Computed values

Fe (iron) [Im-3m], (110) cleavage through a layer of substitutional Ni on Fe sites, 4.55 Ni atoms/nm² (1 per 4 primitive surface cells), charge-neutral supercell, cleaved between atomic layers 1.97 Å apart; RPBE on rescaled PBEsol geometries (remark: the same calculation in PBEsol missed its lab check); change in relaxed work of separation per Ni atom (bulk-to-surface segregation energy, negative if embrittling) -0.38 eV; relative change in relaxed cleavage energy compared with the pristine crystal -6.0 %
Cu (copper) [Fm-3m], (111) cleavage through a layer of substitutional Ni on Cu sites, 4.52 Ni atoms/nm² (1 per 4 primitive surface cells), charge-neutral supercell, cleaved between atomic layers 2.06 Å apart; r2SCAN+rVV10 on r2SCAN geometries (remark: the same calculation in r2SCAN missed its lab check); change in relaxed work of separation per Ni atom (bulk-to-surface segregation energy, negative if embrittling) 0.27 eV; relative change in relaxed cleavage energy compared with the pristine crystal 5.2 %